DFT results

With r²SCAN, we obtain for Rb2LuScS4 [P2/m] a mean distance from the Lu site to its 6 nearest neighbours of 2.695 Å.
Calculations on β-Lu2Si2O7 with r²SCAN yield a mean distance from the Lu site to its 6 nearest neighbours of 2.225 Å.
Calculations on Lu2ScZrP4 [P2/m] with r²SCAN yield a mean distance from the Lu site to its 6 nearest neighbours of 2.730 Å.
With r²SCAN, we obtain for Lu6P3TeSe2 [C2/m] a mean distance from the Lu site to its 6 nearest neighbours of 2.826 Å.
With GGA-PBEsol, we obtain for LuWN3 [Pm] a mean distance from the Lu site to its 6 nearest neighbours of 2.275 Å.
With r²SCAN, we obtain for LuYTl2Te3S [Pm] a mean distance from the Lu site to its 6 nearest neighbours of 2.981 Å.